## a-InGaZnO4 (cooling rate 3 K/ps), Ga atom (bonded to 5 O; 3.76 Å from the defect) at an O vacancy holding two H (charge 0; as two H on metals; the missing O was bonded to 2 In and 1 Ga; nearest metals Ga at 1.9 Å, In at 2.0 Å, In at 2.5 Å, Zn at 3.1 Å and Ga at 3.4 Å)
LAK on r2SCAN geometries results
remark: such values missed their lab check; a learned potential made the glass
⁷¹Ga C_Q: 19.6 MHz